First-principles data

Task: estimate the MACE-MPA-0 (machine-learned potential) result for PbInScCl6 (space group P312) (under uniaxial strain of +1.5% in the [0001] direction, other dimensions fixed).
Answer: strain energy Es 0.297 meV atom⁻¹ and tension-positive uniaxial stress 0.182 GPa

Q: What does r2SCAN-L give for CuHfSi (space group P63/mmc)?
A: The DOS near EF (about ±0.2 eV) is 0.361 states/eV per atom.